| Compound | Space group | System | Functional | Largest spin moment on one atom [μB] |
|---|---|---|---|---|
| HfCrFeAl | F-43m | (110) surface, 4.3 Å film | LDA | 2.674 |